crystal	case	theory	remark	integrated IR absorption intensity per cell, polarised along the surface normal [km/mol]
clean Cu(100)	band of the antisymmetric C-H stretch of CH3 bonded to Si (6 modes per cell) at the reacting site after the step SiMe3(NMe2) → SiMe3* + NMe2*, cell covering 1.0 square nanometres	rev-vdW-DF2	not checked against measurements; the product may have lower forms	16
(0001) surface of β-Si3N4 bearing 6.0 NH2 and 6.0 NH per square nanometer	band of the antisymmetric Si-N stretch of N bonded to Hf and two Si (one mode per cell) at the reacting site before the step N-HfCl(NH2)2* + NH3 → N-Hf(NH2)3* + HCl (earlier: HfCl4 binds at N-H and loses Cl as HCl, then NH3 replaces the grafted group's Cl with NH2, releasing HCl (twice)), cell covering 1.5 square nanometres	PBEsol	not checked against measurements	51